First-principles data

GGA-PBEsol predicts that cubic perovskite ZrPbO3 (remark: without LO-TO splitting) has an ω_max(Γ) of 552 cm^-1.
GGA-PBE gives ZnAl2Se4 [I-4] (-2% uniaxial strain along [001]) (remark: without LO-TO splitting) an ω_max(Γ) of 359 cm^-1.
PET-MAD-S 1.6 (machine-learned potential) gives BC2As [Pmm2] (+2% biaxial strain in the (100) plane, other dimensions held) (remark: without LO-TO splitting) an ω_max(Γ) of 938 cm^-1.
r2SCAN+D3(BJ) predicts that Zr2As3PS12 [#6] (+2.25% shear strain between [001] and [010]) (remark: without LO-TO splitting) has an ω_max(Γ) of 631 cm^-1.
GGA-PBE predicts that ZnCdMg2Se4 [#6] (remark: without LO-TO splitting) has an ω_max(Γ) of 280 cm^-1.
MACE-MPA-0 (machine-learned potential) gives ordered FeSn0.5Si0.5 [#187] (remark: without LO-TO splitting) an ω_max(Γ) of 272 cm^-1.
PET-OMAD-S (machine-learned potential) predicts that Al2Ga2N3P [#25] (remark: without LO-TO splitting) has an ω_max(Γ) of 665 cm^-1.
SevenNet-0 (machine-learned potential) gives ScNbO4 [Cmmm] (remark: without LO-TO splitting) an ω_max(Γ) of 743 cm^-1.
MACE-MPA-0+D3(BJ) (machine-learned potential) gives Ti2CaBaO6 [#44] (remark: without LO-TO splitting) an ω_max(Γ) of 788 cm^-1.
PET-OMAD-S+D3(BJ) (machine-learned potential) gives In3GaSe4 [P3m1] (remark: without LO-TO splitting) an ω_max(Γ) of 261 cm^-1.
rev-vdW-DF2 gives Al2Ni [#164] (-0.8% uniaxial strain along [0001]) (remark: without LO-TO splitting) an ω_max(Γ) of 355 cm^-1.
GGA-PBE predicts that antifluorite Mg2Ge (remark: without LO-TO splitting) has an ω_max(Γ) of 249 cm^-1.